## Ge5Si7 in P3m1
PBE results
elastic stiffness c33: 182.0 GPa
elastic stiffness c44: 44.42 GPa
isotropic Poisson ratio (VRH): 0.212
empirically predicted hardness HV: 8.208 GPa
longitudinal sound velocity vl (polycrystalline): 6.458 km s⁻¹
isotropic aggregate VS: 3.903 km s⁻¹